First-principles data

face-centered cubic Rh (-1.2% uniaxial strain along [111]) was studied in LDA, where its N(E) within ~0.2 eV of EF equals 1.230 states/eV per atom, its average electron speed at the Fermi level equals 6.418 10⁵ m/s, its strain energy Es equals 3.381 meV per atom and its uniaxial stress (+ tensile, − compressive) equals -6.914 GPa.
Within LDA, Hf2ZrVN4 in Pmmm, No. 47 is found to have a N(E) within ~0.2 eV of EF of 0.506 states/eV per atom, a DOS spin polarization near EF of 17.46 % and a maximum local spin moment of 0.613 Bohr magnetons.
BaCuGa3 in I4mm, No. 107 (+2.4% biaxial strain in the (001) plane) was studied in PBEsol, where its N(E) within ~0.2 eV of EF equals 0.442 states/eV per atom, its strain energy Es equals 6.137 meV per atom and its half-trace of the in-plane stress tensor (compression negative) equals 1.950 GPa.
LaZn2GaAl in Imm2 (+1% biaxial strain in the (001) plane) was studied in HSE06, where its N(E) within ~0.2 eV of EF equals 0.250 states/eV per atom.
Within rev-vdW-DF2, L10 AuCu in P4/mmm, No. 123 (+1.6% uniaxial strain along [110], other dimensions held) is found to have a N(E) within ~0.2 eV of EF of 0.308 states/eV per atom, a strain energy Es of 2.289 meV per atom and a uniaxial stress (+ tensile, − compressive) of 2.894 GPa.
Within PBEsol+SOC, HfMnCoRh in F-43m, No. 216 (+1% uniaxial strain along [001]) is found to have a N(E) within ~0.2 eV of EF of 0.496 states/eV per atom, a maximum local spin moment of 3.590 Bohr magnetons and a max. abs. orbital moment on a single atom of 0.053 Bohr magnetons.
Within HISS, NbRuMo4 in Cmmm, No. 65 is found to have a N(E) within ~0.2 eV of EF of 0.577 states/eV per atom, a G_VRH of 130.2 GPa, a Young's modulus (Voigt–Reuss–Hill average) of 339.2 GPa, a VRH Poisson's ratio of 0.302, a polycrystalline P-wave velocity of 6.642 km s⁻¹ and an isotropic aggregate VS of 3.535 km s⁻¹.
Within HISS, TaIrCo4 in F-43m, No. 216 (+1.5% biaxial strain in the (001) plane, other dimensions held) is found to have a N(E) within ~0.2 eV of EF of 0.456 states/eV per atom, a DOS spin polarization near EF of -29.38 % and a maximum local spin moment of 2.045 Bohr magnetons.
Within r2SCAN-L, CaF2-type FeSi2 (+1.5% shear strain between [110] and [001]) is found to have a N(E) within ~0.2 eV of EF of 0.884 states/eV per atom, an average electron speed at the Fermi level of 4.020 10⁵ m/s, a strain energy Es of 0.375 meV per atom and a shear stress τ of 0.602 GPa.
Within HSE06, ScPtAuCu in Pmmm, No. 47 (+2.25% biaxial strain in the (001) plane) is found to have a N(E) within ~0.2 eV of EF of 0.388 states/eV per atom and an average electron speed at the Fermi level of 6.294 10⁵ m/s.
Within LDA, Fe6GaTl in P4/mmm, No. 123 (+0.75% biaxial strain in the (001) plane) is found to have a N(E) within ~0.2 eV of EF of 0.561 states/eV per atom, a DOS spin polarization near EF of -18.05 %, a maximum local spin moment of 2.418 Bohr magnetons, a spin-orbit-induced magnetic anisotropy energy (positive for an easy axis) of 0.040 meV per atom, a uniaxial magnetocrystalline anisotropy constant Ku (positive for easy axis) of 0.531 MJ/m³ and a local orbital moment on the most magnetic species of 0.071 Bohr magnetons.
PbFe2Cl6 in P-31m, No. 162 was studied in r2SCAN, where its N(E) within ~0.2 eV of EF equals 1.046 states/eV per atom, its DOS spin polarization near EF equals -100 % and its maximum local spin moment equals 3.606 Bohr magnetons.